At the r²SCAN level, migration of the phosphorus interstitial in TaN (P-62m) (equilibrium configuration P replacing N (host N ejected), highest transition state on the [001] path, 5 Ta and 5 N nearest neighbours, N sublattice displaced off ideal sites) shows a P LVM energy (lowest of 3 modes, fixed host) of 56 meV, a P vibrational energy ħω (middle of three modes, frozen host lattice) of 61 meV and a ħω_max of the three P modes (fixed host) of 63 meV.

At the r²SCAN level, a phosphorus interstitial defect (P_i) in ZrSi2 (Cmcm) (most stable site, P takes a site of Si and pushes that atom out, P next to 3 Si and 4 Zr, host Si displaced off the lattice sites) shows a P LVM energy (lowest of 3 modes, fixed host) of 29 meV, a P vibrational energy ħω (middle of three modes, frozen host lattice) of 30 meV and a ħω_max of the three P modes (fixed host) of 41 meV.